orthorhombic Fe5Ga [Cmmm, No. 65], (100) slab, 5.9 Å slab / HSE12 / total magnetic moment per atom: 2.47 μB per atom
Fe5Co6Al, slab cut parallel to the (001) plane, parent-cubic {110} orientation, thickness of about 12 Å, with replacement of the outermost cobalt by copper / r2SCAN / total magnetic moment per atom: 1.75 μB per atom
tetragonal CoPtCu2 [I-4m2, No. 119], (100) slab, 7.4 Å slab / SCAN+rVV10 / total magnetic moment per atom: 0.57 μB per atom
orthorhombic FeCoNi3 [Cmcm, No. 63], (001) slab, 6.9 Å slab / r2SCAN / total magnetic moment per atom: 1.43 μB per atom
orthorhombic Fe3N2 [Pnma, No. 62], (001) slab, 5.5 Å slab / HISS (remark: doubtful: the cells may be in different spin or electronic states, so their differences needn't come from the stated change) / total magnetic moment per atom: 2.00 μB per atom
FeCo2Al3 [P4/mmm], (101) surface, 8.0 Å film / PBEsol / total magnetic moment per atom: 0.34 μB per atom
FeCo4Ni8 [C2/m], (100) surface, 7.8 Å film / AM05 / total magnetic moment per atom: 1.16 μB per atom
Mn2Ga2Sn, slab cut parallel to the (0001) plane, around 15 Å in thickness, indices relative to the ordered structure's axes / WC / total magnetic moment per atom: 1.02 μB per atom